Ca2MgZnAs2Se (space group R3m) by r²SCAN -> E$_{form}$ -1.36 eV/atom
Cs$_{3}$Pd$_{2}$ (space group R-3) by r²SCAN -> E$_{form}$ 0.13 eV/atom
Y$_{2}$Al$_{2}$C$_{3}$ (space group R-3m) by r²SCAN -> E$_{form}$ -0.43 eV/atom
CoGe$_{2}$O$_{6}$ (space group P4$_{2}$/mnm) by r²SCAN -> E$_{form}$ -1.55 eV/atom
La$_{3}$Al$_{2}$Se$_{7}$ (space group P3) by r2SCAN+rVV10 -> E$_{form}$ -1.82 eV/atom
CaThPa$_{2}$O$_{8}$ (space group P4/mmm) by r²SCAN -> E$_{form}$ -3.96 eV/atom
CsSr3Zn3Si20 (space group P42/mmc) by r²SCAN -> E$_{form}$ -0.18 eV/atom
W$_{7}$Sb$_{4}$Se$_{14}$ (space group P-3) by r2SCAN+D4 -> E$_{form}$ -0.48 eV/atom
NaSc36As32Te8 (space group #156) by r2SCAN+rVV10 -> E$_{form}$ -1.53 eV/atom
Pt2GaGe (space group P21) by r²SCAN -> E$_{form}$ -0.43 eV/atom
Ba$_{3}$Ge$_{2}$Si$_{2}$Se (space group Pnma) by r²SCAN -> E$_{form}$ -0.99 eV/atom
Na$_{7}$LiPt$_{8}$As$_{8}$S$_{16}$ (space group P1) by rev-vdW-DF2 -> E$_{form}$ -0.65 eV/atom
Sc$_{2}$TeSe$_{2}$ (space group R-3m) by r2SCAN+rVV10 -> E$_{form}$ -1.72 eV/atom
Er$_{5}$Pd$_{2}$Au (space group Cmcm) by r²SCAN -> E$_{form}$ -0.74 eV/atom
BaPd$_{2}$Cd$_{2}$ (space group I4/mmm) by r²SCAN -> E$_{form}$ -0.51 eV/atom
Be3TaN3 (space group P63/mmc) by r²SCAN -> E$_{form}$ -1.10 eV/atom